Crystal; Symmetry; Case; Theory; Remark; Net moment [μB per atom]
AsBiCo3Pd2; Fd-3m; -; PBE; -; 0.38
FeMg2O8V3; C2/m; -; PBE+U; -; 0.21
gamma′-Co3Ti; -; at a pressure of 8 GPa; PBE; doubtful; 0.00
Fe2Mn; C2/m; -; LDA; -; 0.00
CoTi; Pm-3m; -; r2SCAN; doubtful; 0.43
Sr3MgFe2O6; P4/mmm; -; PBEsol; -; 0.53
MgO3Ru; R-3; -; PBE; -; 0.40
MnPSe3; -; 2D sheet; optB86b-vdW; not the ground state; 0.91
CoO6Zn5; P3m1; -; LDA; -; 0.25
FeMn2Ni3; Pmmm; -3% strain along [100], no Poisson relaxation; PBEsol; -; 0.99
NiO; Fm-3m; +1.6% biaxial (110) strain at constant perpendicular cell length; PBEsol; not the ground state; 0.85
AuCr4InS8; F-43m; ferromagnetic (001) sheets with alternating magnetization; HSE06; -; 0.00
Eu13Mn4Hg7; R3m; -; PBE+U; -; 3.40
FOV; P21/c; -; PBEsol; -; 0.67
ZnMn2O4; Fddd; -; r2SCAN; -; 0.00
CoCuNiRu; F-43m; -; PBE; -; 0.97